DFT results

r2SCAN run on orthorhombic Ca3Ni3Al in #63 finished: unscreened plasma energy of free electrons = 3.30 eV, least unscreened plasma energy over polarisations = 2.17 eV, lowest plasmon = 11.96 eV, plasmonic quality −ε1/ε2 at 633 nm = 0.33, sunlight absorbed by an opaque piece = 40 %, daylight through a 10 nm film = 33 %
HSE06 run on orthorhombic MgPoO3 in #62 finished: calculated band gap = 4.2 eV
r2SCAN run on tetragonal Nb5Fe in #123 finished: volume = 17 Å³ per atom
r2SCAN+rVV10 run on CsCl-type barium selenide finished: distance to the next valence band = 1.46 eV